Calculated properties

We ran binary-encounter-Bethe (BEB) theory on G0W0 levels//ωB97X-D3(BJ) on gaseous WCl5(OMe2) (name: pentachloro(dimethyl ether)tungsten) (remark: not checked against measurements) and found that its ⟨σ$_{ion}$ v⟩ for Maxwellian electrons at kT_e = 2 eV is 7.3e-16 m³/s, its ⟨σ$_{ion}$ v⟩ for Maxwellian electrons at kT_e = 3 eV is 6.3e-15 m³/s, its ⟨σ$_{ion}$ v⟩ for Maxwellian electrons at kT_e = 5 eV is 4.2e-14 m³/s and its ⟨σ$_{ion}$ v⟩ for Maxwellian electrons at kT_e = 10 eV is 2.2e-13 m³/s.
When gaseous HfHF3 (name: trifluorohydridohafnium) is calculated with binary-encounter-Bethe (BEB) theory on G0W0 levels//ωB97X-D3(BJ) (remark: not checked against measurements), the ⟨σ$_{ion}$ v⟩ for Maxwellian electrons at kT_e = 2 eV is 5.6e-17 m³/s, the ⟨σ$_{ion}$ v⟩ for Maxwellian electrons at kT_e = 3 eV is 6.7e-16 m³/s, the ⟨σ$_{ion}$ v⟩ for Maxwellian electrons at kT_e = 5 eV is 5.9e-15 m³/s and the ⟨σ$_{ion}$ v⟩ for Maxwellian electrons at kT_e = 10 eV is 3.9e-14 m³/s.
When gaseous AuBr (name: gold monobromide) is calculated with binary-encounter-Bethe (BEB) theory on G0W0 levels//ωB97X-D3(BJ) (remark: not checked against measurements), the ⟨σ$_{ion}$ v⟩ for Maxwellian electrons at kT_e = 2 eV is 4.4e-16 m³/s, the ⟨σ$_{ion}$ v⟩ for Maxwellian electrons at kT_e = 3 eV is 3.3e-15 m³/s, the ⟨σ$_{ion}$ v⟩ for Maxwellian electrons at kT_e = 5 eV is 2e-14 m³/s and the ⟨σ$_{ion}$ v⟩ for Maxwellian electrons at kT_e = 10 eV is 9e-14 m³/s.
When gaseous YMe (name: methylyttrium) is calculated with binary-encounter-Bethe (BEB) theory on G0W0 levels//ωB97X-D3(BJ) (remark: not checked against measurements), the ⟨σ$_{ion}$ v⟩ for Maxwellian electrons at kT_e = 2 eV is 3.5e-15 m³/s, the ⟨σ$_{ion}$ v⟩ for Maxwellian electrons at kT_e = 3 eV is 1.3e-14 m³/s, the ⟨σ$_{ion}$ v⟩ for Maxwellian electrons at kT_e = 5 eV is 4.3e-14 m³/s and the ⟨σ$_{ion}$ v⟩ for Maxwellian electrons at kT_e = 10 eV is 1.3e-13 m³/s.